1. rock-salt ScAs, -1.2% (001) biaxial strain: GGA-PBEsol density 5.131 g/cm³, mean distance to the nearest neighbour 2.673 Å, shortest distance from As to its first shell of neighbours 2.673 Å, longest distance from As to its first shell of neighbours 2.715 Å, strain normal to the (001) plane 0.360 %